Simulation summary

With rev-vdW-DF2, we obtain for CCHCHCHCC* dissociation into CCHCHCHC* and C* on Si-terminated TiSi(210), cell axes b < c < a a breaking C–C bond length in the transition state of 2.15 Å, an imaginary frequency of the transition state (magnitude, rigid slab) of 211 cm-1, a Bader charge on the adsorbate in the transition state (net) of -3.80 e and a ZPE correction to Ea,fwd of -0.07 eV. Calculations on the surface reaction CH2C(O)CC(CH)O_ads → CH2C(O)CCO_ads + CH_ads on Ir(211) with an O precoverage of 3.7 × 10¹⁴ atoms/cm² (A = 1.09 nm²) with rev-vdW-DF2 yield a breaking C–C bond length in the transition state of 2.31 Å, an imaginary frequency of the transition state (magnitude, rigid slab) of 351 cm-1, a Bader charge on the adsorbate in the transition state (net) of -0.66 e and a ZPE correction to Ea,fwd of -0.09 eV. Calculations on the dissociation step *CHCHCHCHCCH → *CHCHCHCH + *CHC on the (100) facet of HfN terminated by both Hf and N with rev-vdW-DF2 (remark: a much lower path may exist) yield a breaking C–C bond length in the transition state of 2.08 Å, an imaginary frequency of the transition state (magnitude, rigid slab) of 205 cm-1, a Bader charge on the adsorbate in the transition state (net) of -2.32 e and a ZPE correction to Ea,fwd of -0.07 eV. Calculations on the reaction CH3CCCCH2* → CH3CC* + CH2C* on Al/Rh-terminated RhAl(110) precovered with 4.9 AlCl per nm² (1.01 nm² cell) with rev-vdW-DF2 yield a breaking C–C bond length in the transition state of 1.97 Å, an imaginary frequency of the transition state (magnitude, rigid slab) of 337 cm-1, a Bader charge on the adsorbate in the transition state (net) of -1.13 e and a ZPE correction to Ea,fwd of -0.06 eV.